Calculated properties

Within r²SCAN+rVV10, a free-standing (100) slab of polar orthorhombic (Pca21) Hf0.5Zr0.5O2 with 2 cation layers (pristine surfaces, after in-plane lattice relaxation, polar axis [001], Hf and Zr occupying alternate planes, areas and face polarity assigned from the unrelaxed cut) (remark: not checked against measurements; the film left that phase as it relaxed, and what it became depends on the search) is found to have an average M–O_2c bond length on the negative polar face of 1.95 Å, an average Bader charge of O bonded to 2 cations at the negative polar face of -1.22 e, an average M–O_4c bond length on the negative polar face of 2.22 Å and an average Bader charge of O bonded to 4 cations at the negative polar face of -1.38 e.